{"formula": "the gas-phase dissociation Mo(CO)5(NMe3)⁺ → Mo(CO)4(NMe3)⁺ (rearranged) + CO", "xc": "ωB97M-V//ωB97X-D3(BJ)", "remark": "not checked against measurements; far from the other functionals", "reaction energy for dissociation at 0 K [eV]": 1.21}
{"formula": "gas-phase dissociation CoCp(CO)(NCMe)⁻ (in loosely held pieces) → CoCp(NCMe)⁻ + CO", "case": "NCMe: acetonitrile", "xc": "ωB97M-V//ωB97X-D3(BJ)", "remark": "not checked against measurements; the double hybrid and the other functionals disagree; the ion may have a lower form; spin-contaminated", "reaction energy for dissociation at 0 K [eV]": 0.89}
{"formula": "gas-phase dissociation Pd(NH2)(hfac)⁺ → Pd(NH2) + hfac⁺ (rearranged)", "case": "hfac: hexafluoroacetylacetonato", "xc": "ωB97M-V//ωB97X-D3(BJ)", "remark": "not checked against measurements", "reaction energy for dissociation at 0 K [eV]": 4.60}
{"formula": "the gas-phase dissociation Si(OMe)3(acac)⁺ → Si(OMe)2(acac)⁺ + OCH3", "case": "acac: acetylacetonato", "xc": "ωB97M-V//ωB97X-D3(BJ)", "remark": "not checked against measurements", "reaction energy for dissociation at 0 K [eV]": 0.45}
{"formula": "gas-phase dissociation PMe2(OiPr)⁺ → PMe(OiPr) + CH3⁺", "xc": "ωB97M-V//ωB97X-D3(BJ)", "remark": "not checked against measurements", "reaction energy for dissociation at 0 K [eV]": 5.21}
{"formula": "the gas-phase dissociation MgCp(vinyl)⁻ → MgCp⁻ + C2H3", "xc": "ωB97M-V//ωB97X-D3(BJ)", "remark": "not checked against measurements; the ion is at best metastable", "reaction energy for dissociation at 0 K [eV]": 2.00}
{"formula": "the gas-phase dissociation Mn(OH)(acac)⁺ → Mn(acac) + OH⁺", "case": "acac: acetylacetonato", "xc": "ωB97M-V//ωB97X-D3(BJ)", "remark": "not checked against measurements", "reaction energy for dissociation at 0 K [eV]": 9.79}
{"formula": "gas-phase dissociation LaCl2(OtBu)⁺ → LaCl2⁺ + OtBu", "xc": "ωB97M-V//ωB97X-D3(BJ)", "remark": "not checked against measurements", "reaction energy for dissociation at 0 K [eV]": 1.99}
{"formula": "the gas-phase dissociation W(CO)5(NMe3)⁺ → W(CO)5 + NMe3⁺", "xc": "ωB97M-V//ωB97X-D3(BJ)", "remark": "not checked against measurements; far from the other functionals", "reaction energy for dissociation at 0 K [eV]": 2.23}
{"formula": "gas-phase dissociation SiCl3(iPr-amd)⁺ → SiCl3⁺ + iPr-amd", "case": "iPr-amd: N,N'-diisopropylacetamidinato", "xc": "ωB97M-V//ωB97X-D3(BJ)", "remark": "not checked against measurements", "reaction energy for dissociation at 0 K [eV]": 3.87}
{"formula": "the gas-phase dissociation Cr(CO)4(PH3)⁺ → Cr(CO)4⁺ + PH3", "xc": "ωB97M-V//ωB97X-D3(BJ)", "remark": "not checked against measurements; far from the other functionals; the double hybrid and the other functionals disagree; a ground state's spin is unsure", "reaction energy for dissociation at 0 K [eV]": 0.80}
{"formula": "gas-phase dissociation Co(CO)2(NO)(NMe3)⁺ → Co(CO)(NO)(NMe3) + CO⁺", "xc": "ωB97M-V//ωB97X-D3(BJ)", "remark": "not checked against measurements; spin-contaminated", "reaction energy for dissociation at 0 K [eV]": 8.75}
{"formula": "gas-phase dissociation SeMe(OtBu)⁺ → SeMe + OtBu⁺ (rearranged)", "xc": "ωB97M-V//ωB97X-D3(BJ)", "remark": "not checked against measurements", "reaction energy for dissociation at 0 K [eV]": 0.39}
{"formula": "gas-phase dissociation Hf(OMe)3(OSiMe3)⁻ → Hf(OMe)3 + OSiMe3⁻", "xc": "ωB97M-V//ωB97X-D3(BJ)", "remark": "not checked against measurements; the ion is at best metastable", "reaction energy for dissociation at 0 K [eV]": 2.46}
{"formula": "gas-phase dissociation Nb(O)HEt2⁻ (rearranged) → NbHEt2 + O⁻", "xc": "ωB97M-V//ωB97X-D3(BJ)", "remark": "not checked against measurements; unsure, as CCSD(T) disagrees", "reaction energy for dissociation at 0 K [eV]": 7.00}
{"formula": "gas-phase dissociation P(iPr)3⁺ → P(iPr)2⁺ + iPr", "xc": "ωB97M-V//ωB97X-D3(BJ)", "remark": "not checked against measurements", "reaction energy for dissociation at 0 K [eV]": 2.55}
{"formula": "gas-phase dissociation Ru(CO)4(NCMe)⁻ (in loosely held pieces) → Ru(CO)3(NCMe)⁻ (rearranged) + CO", "case": "NCMe: acetonitrile", "xc": "ωB97M-V//ωB97X-D3(BJ)", "remark": "not checked against measurements; the ion may have a lower form", "reaction energy for dissociation at 0 K [eV]": 1.44}
{"formula": "the gas-phase dissociation YCp2Br⁺ → YCp2⁺ + Br", "xc": "ωB97M-V//ωB97X-D3(BJ)", "remark": "not checked against measurements", "reaction energy for dissociation at 0 K [eV]": 1.42}
{"formula": "the gas-phase dissociation Fe(CO)4(PMe3)⁺ → Fe(CO)4 + PMe3⁺", "xc": "ωB97M-V//ωB97X-D3(BJ)", "remark": "not checked against measurements; the double hybrid and the other functionals disagree; a ground state's spin is unsure", "reaction energy for dissociation at 0 K [eV]": 3.16}
{"formula": "the gas-phase dissociation Pt(vtms)(CO)2⁺ → Pt(CO)2⁺ + SiMe3(vinyl)", "case": "vtms: vinyltrimethylsilane", "xc": "ωB97M-V//ωB97X-D3(BJ)", "remark": "not checked against measurements; far from the other functionals", "reaction energy for dissociation at 0 K [eV]": 2.02}
{"formula": "the gas-phase dissociation Zr(NHtBu)(OMe)3⁺ → Zr(NHtBu)(OMe)2 + OCH3⁺ (rearranged)", "xc": "ωB97M-V//ωB97X-D3(BJ)", "remark": "not checked against measurements", "reaction energy for dissociation at 0 K [eV]": 4.62}
{"formula": "gas-phase dissociation Mg(iPr)2⁺ → Mg(iPr) + iPr⁺", "xc": "ωB97M-V//ωB97X-D3(BJ)", "remark": "not checked against measurements", "reaction energy for dissociation at 0 K [eV]": 2.22}
{"formula": "gas-phase dissociation ZrCl3(hfac)⁻ → ZrCl3 + hfac⁻", "case": "hfac: hexafluoroacetylacetonato", "xc": "ωB97M-V//ωB97X-D3(BJ)", "remark": "not checked against measurements", "reaction energy for dissociation at 0 K [eV]": 4.13}
{"formula": "gas-phase dissociation Ga(NH2)(NHtBu)2⁻ → Ga(NH2)(NHtBu) + NHtBu⁻", "xc": "ωB97M-V//ωB97X-D3(BJ)", "remark": "not checked against measurements; the ion is at best metastable", "reaction energy for dissociation at 0 K [eV]": 2.73}